Simulation summary

Within HISS, a nickel-for-yttrium substitution in bixbyite Y2O3 (Y site, CN = 6 (O), d_avg = 2.28 Å, M = 2 μB (q = -1), 1 μB (q = -2), metastable at q = -2) (remark: a lower electronic state was found; such values missed their lab check) is found to have a lattice relaxation energy in charge state -1, starting from the relaxed structure of charge state -2 of 1.96 eV and a lattice relaxation energy in charge state -2, starting from the relaxed structure of charge state -1 of 1.84 eV.
Within HISS, a selenium-for-nitrogen substitution in wurtzite AlN (spin-polarized, total moment 0 μB at charge state +1 and 1 μB at charge state 0) (remark: such values missed their lab check) is found to have a lattice relaxation energy in charge state +1, starting from the relaxed structure of charge state 0 of 1.49 eV, an electron–phonon coupling strength (Huang–Rhys factor) in charge state +1, from the geometry of charge state 0 of 27, an effective vibrational quantum ħΩ at charge +1 along the generalized coordinate Q between charge states +1 and 0 of 51 meV, an effective vibrational quantum ħΩ at charge 0 along the generalized coordinate Q between charge states +1 and 0 of 53 meV and an emission FWHM at 0 K for hole capture in charge state 0 of 0.70 eV.
The hydrogen–zinc complex (H(i)–Zn(Al)) in α-Al2O3 (No. 167) (M_tot = 0 μ_B at q = 0, M_tot = 1 μ_B at q = -1, metastable state at q = -1) was studied in HSE06 (remark: one charge is never the lowest (negative U); from an extrapolated curve; such values missed their lab check), where its lattice relaxation energy in charge state -1, starting from the relaxed structure of charge state 0 equals 4.11 eV.
Within HSE06, an iridium-for-tin substitution in rutile SnO2 (spin-polarized, total moment 1 μB at charge state +2 and 2 μB at charge state +1) (remark: such values missed their lab check) is found to have a lattice relaxation energy in charge state +2, starting from the relaxed structure of charge state +1 of 0.69 eV, an electron–phonon coupling strength (Huang–Rhys factor) in charge state +2, from the geometry of charge state +1 of 14, an effective vibrational quantum ħΩ at charge +2 along the generalized coordinate Q between charge states +2 and +1 of 40 meV, a lattice relaxation energy in charge state +1, starting from the relaxed structure of charge state +2 of 0.74 eV, an electron–phonon coupling strength (Huang–Rhys factor) in charge state +1, from the geometry of charge state +2 of 14 and an effective vibrational quantum ħΩ at charge +1 along the generalized coordinate Q between charge states +2 and +1 of 43 meV.